Calculated properties

We ran DD-PBE0 on HSE06 geometries on vanadium substituting for aluminum in AlN (charge -1, spin 3/2, about C1 symmetry, nucleus: Al with 4 N at 1.86 to 1.91 Å, 3.03 Å from the atom with the most spin) (remark: the isotropic part lacks core polarization) and found that its ²⁷Al isotropic hyperfine coupling constant is 4.79 MHz and its ²⁷Al anisotropic hyperfine constant b (A∥ = a + 2b) is 0.65 MHz.